DFT results

* WV2Re2Al (Imm2), 1 + 1 superlattice: DFT-r2SCAN average nearest-neighbor distance around V (CN = 6) 2.485 angstrom
* C$_{2}$NbV (Pmmn, orthorhombic), superlattice with 2/2 periodicity: DFT-r2SCAN average nearest-neighbor distance around V (CN = 6) 2.134 angstrom